Computed values

Crystal, System, Functional, Remark, Result
the aqueous cleavage of the Si-N bond of Si(NH2)2(OH)-NHSiH3 (a cluster model of silicon nitride) by OH⁻, "1 further explicit water, etchant at 1 mol/L, associative path", PBE0-D3(BJ)/SMD//B3LYP-D4, "this method missed its lab check; with so few waters the separated reactants lie too high, so the etchant seems too reactive; ωB97M-V's Si-N barriers are far below those from measured etch rates", activation free energy at 25 °C (largest rise from the reactants or any earlier minimum) 56.7 kJ mol⁻¹; log10 of the per-bond transition state theory rate in s⁻¹ at 25 °C in 1 M etchant 2.9
Si-site-doped SiGe (F-43m) with 2.2×10²⁰ Bi atoms per cm³ (0.926% of that sublattice), "ordered alloy supercell, periodic charge-neutral doping, pristine r2SCAN lattice constants, SOC not included", LAK on r²SCAN geometries, not checked against measurements, impurity scattering potential for electrons (rms matrix element times cell volume) at q = 0.38 Å⁻¹ and 0.00 eV from the conduction band edge 79 eV Å³
O2 on Se's site in free-standing monolayer 2H-MoSe2, -, HSE, not checked against measurements, neutral defect formation energy referenced to O2 gas and solid Se -0.50 eV
N on O's site in amorphous InGaZnO4 of low density (5.53 g/cm³), "at an O site originally bonded to Ga at 1.87 Å, In at 2.11 Å, In at 2.24 Å, In at 2.42 Å", HSE, "a learned potential made the glass; not checked against measurements, and a related check on crystals missed; one site in one model; includes a lasting rearrangement of the glass", (+/−) level relative to the valence band maximum 1.80 eV